Computed values

DFT-r2SCAN run on triclinic Al2Cr4S7 (P1) finished: net magnetization = 0.00 μB per atom
DFT-r2SCAN run on tetragonal MnFe2B (I-4) finished: net magnetization = 1.92 μB per atom
DFT-r2SCAN run on monoclinic Hg4SO4 (C2/c) finished: net magnetization = 0.00 μB per atom
r2SCAN0 run on cubic Rb2ZrF6 (Fm-3m) finished: net magnetization = 0.00 μB per atom
DFT-r2SCAN run on tetragonal Li7Rh (P4/mmm) finished: net magnetization = 0.00 μB per atom
DFT-r2SCAN run on orthorhombic LaPt2Be (Cmcm) finished: net magnetization = 0.00 μB per atom
DFT-r2SCAN run on tetragonal Rb2Ag2F5 (P4/mmm) (remark: the magnetic order is undecided) finished: net magnetization = 0.00 μB per atom
r2SCAN+rVV10 run on triclinic ScZr2Br2Cl5 (P1) finished: net magnetization = 0.00 μB per atom
DFT-PBE run on rhombohedral LuScO3 (R-3) finished: net magnetization = 0.00 μB per atom
DFT-r2SCAN run on Li4PbO4 (C2/c) finished: net magnetization = 0.00 μB per atom
r2SCAN+rVV10 run on Ba3InO3N (Pmn21) finished: net magnetization = 0.00 μB per atom
DFT-r2SCAN run on KRhTe2 (R3m) finished: net magnetization = 0.00 μB per atom
r2SCAN+rVV10 run on triclinic CsPbCl3 (P-1) finished: net magnetization = 0.00 μB per atom
DFT-r2SCAN run on EuWC2 (Pnma) finished: net magnetization = 1.69 μB per atom
DFT-r2SCAN run on orthorhombic CsCu2Cl3 (Cmcm) finished: net magnetization = 0.00 μB per atom
r2SCAN+rVV10 run on triclinic Hg5Te2Br12 (P1) finished: net magnetization = 0.00 μB per atom